Task: estimate the TPSS result for Y5Hf3As8 (R-3m).
Answer: electronic DOS in a window of about ±0.4 eV centered on the Fermi energy 0.309 states/eV per atom

Q: What does r2SCAN+SOC give for a neutral Ba interstitial in Ba2IrPt3Ge4 (P-4m2) (30-atom cell)?
A: The electronic DOS in a window of about ±0.4 eV centered on the Fermi energy is 0.414 states/eV per atom.

Q: What does GGA-PBEsol give for monoclinic Cu<sub>2</sub>BeGeSe<sub>3</sub>Te (Cm)?
A: The electronic DOS in a window of about ±0.4 eV centered on the Fermi energy is 0.212 states/eV per atom.

Q: What does r2SCAN-L give for monoclinic AuPd3Te8 (C2/m, no. 12)?
A: The electronic DOS in a window of about ±0.4 eV centered on the Fermi energy is 0.505 states/eV per atom.

Task: estimate the GGA-PBEsol result for a neutral Sn-site vacancy (VSn) in cubic Sc<sub>3</sub>SnO (Pm-3m) (35-atom supercell).
Answer: electronic DOS in a window of about ±0.4 eV centered on the Fermi energy 0.823 states/eV per atom

Q: What does HSE give for orthorhombic Ti<sub>13</sub>Nb<sub>3</sub> (Amm2)?
A: The electronic DOS in a window of about ±0.4 eV centered on the Fermi energy is 0.773 states/eV per atom.

Q: What does HSE give for rhombohedral Ca<sub>2</sub>Rh<sub>3</sub>Ni (R-3m)?
A: The electronic DOS in a window of about ±0.4 eV centered on the Fermi energy is 0.553 states/eV per atom.

Task: estimate the r²SCAN result for a neutral Ge-site vacancy (VGe) in orthorhombic Ni<sub>4</sub>AlGe (Pmc2<sub>1</sub>) (24-atom supercell).
Answer: electronic DOS in a window of about ±0.4 eV centered on the Fermi energy 0.679 states/eV per atom